Compound, Method, Remark, Result
substitutional fluorine impurity (F_O) in amorphous InGaZnO₄ prepared by melt quenching at 270 K/ps, HSE06, a learned potential made the glass; not checked against measurements; the sites that gave a value needn't be typical, "RMS deviation of the O vacancy filling reaction energy from its site average (source ½F₂, q = +2 unfilled and +1 filled, electron chemical potential at the CBM) 0.63 eV"
F_O defect in a-Ga-Zn-O (Ga/Zn = 2/1), HSE06 (relaxed in HSE06), a learned potential made the glass; not checked against measurements, "RMS deviation of the O vacancy filling reaction energy from its site average (source ½F₂, q = 0 unfilled and +1 filled, electron chemical potential at the CBM) 0.41 eV; RMS deviation of the O vacancy filling reaction energy from its site average (source ½F₂, q = +2 unfilled and +1 filled, electron chemical potential at the CBM) 0.47 eV"